compound & system & functional & remark & quadrupole coupling C_Q of ¹⁷O [MHz] & field-gradient asymmetry η \\
\hline
non-crystalline InGaZnO₄ & O atom (neighbours Ga at 1.87 Å (which has 4 O), Zn at 2.09 Å (3 O), In at 2.09 Å (6 O); 3.26 Å from the defect) at an O vacancy (charge 0; the missing O was bonded to 2 Ga and 1 Zn; nearest metals Ga at 2.3 Å, Zn at 2.7 Å, Ga at 3.1 Å, Ga at 3.2 Å and Zn at 3.5 Å) & HSE06 on r2SCAN geometries & such values missed their lab check; a learned potential made the glass; includes a lasting rearrangement of the glass & 3.85 & 0.61 \\